Q: What does rev-vdW-DF2 give for CH adsorbed on I-precovered Ru(0001) with 5.9 I atoms per nm² (1.02 nm² of surface per periodic cell) (remark: this method missed its lab check on clean surfaces)?
A: The E_f (vs. CH4(g), H2(g)) is 0.93 eV and the weakening of adsorption relative to the clean surface (positive if weaker) is 0.50 eV.

Q: What does r2SCAN give for a +2 charged peroxide defect (self-trapped holes) in amorphous InGaZnO4 with a low density of 4.75 g cm⁻³ (localized within a few Å of an O site at the valence band maximum, originally coordinated by one Zn (1.87 Å) and two In (2.08, 2.10 Å), Fermi level at the CBM, referenced to the defect-free film) (remark: a learned potential made the glass; not checked against measurements, and a related check on crystals missed; one site in one model; the holes would rather be in the valence band)?
A: The formation energy of the defect in the +2 charge state is 3.42 eV.

Q: What does r2SCAN+rVV10//rev-vdW-DF2 give for CH2 on Mo(111) (remark: the same calculation in rev-vdW-DF2 missed its lab check)?
A: The E_f (vs. CH4(g), H2(g)) is 0.52 eV.